According to r2SCAN+U, Cr2Si5O12 (F222) has a formation energy per atom of -2.8 eV atom⁻¹.

At the r2SCAN+rVV10 level, LaTiSbS6 (P21/c) shows a formation energy per atom of -1.2 eV atom⁻¹.

According to r2SCAN+rVV10, tetragonal La<sub>4</sub>AsO<sub>2</sub> (I4/mmm, tetragonal) has a formation energy per atom of -2.1 eV atom⁻¹.

In experiments on CaC2 (C11, I4/mmm), the formation enthalpy is -59.8 kJ/mol (298 K). According to r2SCAN meta-GGA, CaC2 (P42/mnm) has a formation energy per atom of -0.1 eV atom⁻¹.

According to r2SCAN+rVV10, monoclinic Na<sub>4</sub>WSe<sub>4</sub>S (P2<sub>1</sub>/c, monoclinic) has a formation energy per atom of -0.9 eV atom⁻¹.

At the r2SCAN meta-GGA level, orthorhombic HfZr<sub>2</sub>N<sub>4</sub> (Pnma, orthorhombic) shows a formation energy per atom of -1.8 eV atom⁻¹.

According to r2SCANh, Na2HfS3 (Fddd) has a formation energy per atom of -1.7 eV atom⁻¹.

As measured, NiSe (phase not stated) has a formation enthalpy of -74.9 kJ/mol (298 K). At the r2SCAN+rVV10 level, rhombohedral NiSe shows a formation energy per atom of -0.3 eV atom⁻¹.

According to r2SCAN meta-GGA, trigonal ordered Sc<sub>0.2</sub>In<sub>0.8</sub>N (P3m1, trigonal) has a formation energy per atom of -0.4 eV atom⁻¹.

At the r2SCAN meta-GGA level, Mo5N4 (Pmmn) shows a formation energy per atom of -0.5 eV atom⁻¹.

At the r2SCAN meta-GGA level, CoNi2 (Pnma) shows a formation energy per atom of 0.0 eV atom⁻¹.

At the r2SCAN meta-GGA level, triclinic AgHf<sub>2</sub>BO<sub>6</sub> (P-1, triclinic) shows a formation energy per atom of -2.9 eV atom⁻¹.

At the r2SCAN meta-GGA level, orthorhombic Pd<sub>5</sub>Ag<sub>2</sub>Si<sub>3</sub> (Cmc2<sub>1</sub>, orthorhombic) shows a formation energy per atom of -0.4 eV atom⁻¹.

At the r2SCAN meta-GGA level, cubic Sr<sub>3</sub>Tc<sub>4</sub>O<sub>12</sub> (Im-3m, cubic) shows a formation energy per atom of -2.2 eV atom⁻¹.

At the r2SCAN+rVV10 level, RbMgScS3 (Cmcm) shows a formation energy per atom of -1.9 eV atom⁻¹.

According to r2SCAN+rVV10, triclinic RuWO<sub>4</sub>N (P-1, triclinic) has a formation energy per atom of -1.5 eV atom⁻¹.

According to r2SCAN+U, monoclinic Mn<sub>2</sub>Fe<sub>4</sub>O<sub>9</sub> (C2/c, monoclinic) has a formation energy per atom of -1.8 eV atom⁻¹.

At the r2SCAN+rVV10 level, orthorhombic TiAlAs<sub>2</sub> (Pnnm, orthorhombic) shows a formation energy per atom of -0.8 eV atom⁻¹.

At the r2SCAN+U level, GaTiO3 (Pca21) shows a formation energy per atom of -2.7 eV atom⁻¹.

According to r2SCAN meta-GGA, monoclinic Cs<sub>5</sub>KAsI<sub>3</sub> (P2<sub>1</sub>, monoclinic) has a formation energy per atom of -1.2 eV atom⁻¹.

At the r2SCAN+U+rVV10 level, orthorhombic BiCo<sub>2</sub>GaO<sub>5</sub> (Pca2<sub>1</sub>, orthorhombic) shows a formation energy per atom of -1.5 eV atom⁻¹.

At the r2SCAN meta-GGA level, tetragonal Sr<sub>4</sub>C<sub>3</sub> (P4/mmm, tetragonal) shows a formation energy per atom of 0.1 eV atom⁻¹.

According to r2SCAN meta-GGA, triclinic Ba<sub>2</sub>RuO<sub>6</sub> (P-1, triclinic) has a formation energy per atom of -1.9 eV atom⁻¹.

At the r2SCANh level, NdSc(BH4)6 (Fm-3) shows a formation energy per atom of -0.3 eV atom⁻¹.